Compound, System, Theory, Remark, "Vertical ionization energy from occupied level 37 (counted from the HOMO, degenerate levels as one) [eV]", "Vertical ionization energy from occupied level 38 (counted from the HOMO, degenerate levels as one) [eV]", "Vertical ionization energy from occupied level 39 (counted from the HOMO, degenerate levels as one) [eV]", "Vertical ionization energy from occupied level 40 (counted from the HOMO, degenerate levels as one) [eV]", "Vertical ionization energy from occupied level 41 (counted from the HOMO, degenerate levels as one) [eV]", "Vertical ionization energy from occupied level 42 (counted from the HOMO, degenerate levels as one) [eV]"
gaseous Ni(OH)(hfac), name: (hexafluoroacetylacetonato)(hydroxo)nickel, G0W0@ωB97X-D3(BJ)//ωB97X-D3(BJ), not checked against measurements, 19.1, 20.8, 21.5, 22.5, 24.2, 25.1